First-principles data

With r2SCAN, we obtain for Pt<sub>2</sub>MnSc (space group No. 123) (-3.6% biaxial strain in the (001) plane) a net magnetization of 0.96 Bohr magnetons per atom.
With PBEsol, we obtain for Cr<sub>2</sub>VAl<sub>2</sub>N<sub>5</sub> (space group No. 160) (on the lattice of Hf2VCr2N5) (remark: doubtful) a net magnetization of 0.40 Bohr magnetons per atom.
With PBEsol, we obtain for Mo<sub>2</sub>CrC<sub>2</sub> (space group No. 166) (on the lattice of VMo2C2) a net magnetization of 0.21 Bohr magnetons per atom.
With r2SCAN, we obtain for Ni<sub>2</sub>CdMn (space group No. 139) a net magnetization of 0.00 Bohr magnetons per atom.